alpha-Al2O3 (R-3c), Si on Al's site next to Zr on Al's site, charge -1, spin 1/2, about C1 symmetry, nucleus: Al with 6 O at 1.73 to 2.03 Å, 2.89 Å from the atom with the most spin | HSE06 (remark: this charge is never the stable one; the isotropic part lacks core polarization) | ²⁷Al isotropic hyperfine coupling constant: 27.6 MHz | axial part b of the aluminum-27 hyperfine interaction (A∥ = A_iso + 2b): 0.79 MHz
wurtzite AlN (P6_3mc), Zn_Al-Ca_Al complex, charge -1, spin 1/2, about Cs symmetry, nucleus: Al with 4 N at 1.87 to 1.90 Å, 4.5 Å from the atom with the most spin, mean of 2 alike | r2SCAN on HSE06 geometries (remark: rough, as it's sensitive to the k-mesh; the isotropic part lacks core polarization) | ²⁷Al isotropic hyperfine coupling constant: 2.29 MHz | axial part b of the aluminum-27 hyperfine interaction (A∥ = A_iso + 2b): 1.26 MHz